DFT results

| compound | symmetry | system | method | remark | ²⁹Si A-tensor principal component of least magnitude [MHz] | ²⁹Si principal hyperfine coupling constant (intermediate in magnitude) [MHz] | ²⁹Si principal hyperfine coupling constant of largest magnitude [MHz] |
|---|---|---|---|---|---|---|---|
| silicon-I | - | S_Si–Ga_Si, charge 0, spin 1/2, about C3v symmetry, nucleus: Si with 3 Si at 2.35 Å and 1 S at 2.39 Å, with the most spin, mean of 3 alike | HSE06 | probably depends on the cell's size; the isotropic part lacks core polarization | -20.7 | -20.8 | -53.9 |
| zinc-blende SiGe | #216 | V_Si–Sn_Ge, an ordered alloy, charge 0, spin 1, about C3v symmetry, nucleus: Si with 4 Ge at 2.39 to 2.41 Å, 2.4 Å from the atom with the most spin, mean of 6 alike | HSE06 | the ground state is unsure; probably depends on the cell's size; the isotropic part lacks core polarization | -0.78 | -1.40 | -8.33 |
| HfO2 | Pca21 | Mg on Hf's site next to Si on Hf's site, charge -1, spin 1/2, about C1 symmetry, nucleus: Si with 6 O at 1.75 to 1.89 Å, part of the defect, 1.75 Å from the atom with the most spin | HSE06 | this charge is never the stable one; the electron may be partly the host's own; the isotropic part lacks core polarization | 32.8 | 34.8 | 35.8 |
| ZrSiO4 (zirconium silicate) | #141 | V_O–P_Si, charge 0, spin 1/2, about Cs symmetry, nucleus: Si with 4 O at 1.62 to 1.63 Å, 7.3 Å from the atom with the most spin | HSE06 | the isotropic part lacks core polarization | -6.61 | -6.63 | -7.97 |
| 4H-silicon carbide | #186 | B_C–Al_Si, 4H polytype, charge +1, spin 1/2, on the hexagonal site of Si and the quasi-cubic site of C, about Cs symmetry, nucleus: Si with 4 C at 1.88 to 1.89 Å, 4.74 Å from the atom with the most spin, mean of 2 alike | HSE06 | this charge is never the stable one; probably depends on the cell's size; rough, as it's sensitive to the k-mesh; the isotropic part lacks core polarization | 7.57 | 13.9 | 14.2 |
| beta-silicon nitride | #176 | Hf_Si–Al_Si, charge 0, spin 1/2, about Cs symmetry, nucleus: Si with 4 N at 1.71 to 1.72 Å, 1.72 Å from the atom with the most spin | HSE06 | the isotropic part lacks core polarization | 24.5 | 25.0 | 25.8 |
| wurtzite gallium nitride | #186 | Si_Ga–Mn_Ga, charge +1, spin 2, about Cs symmetry, nucleus: Si with 4 N at 1.75 to 1.79 Å, part of the defect, 3.2 Å from the atom with the most spin | HSE06 | the isotropic part lacks core polarization | -2.09 | -2.54 | -3.68 |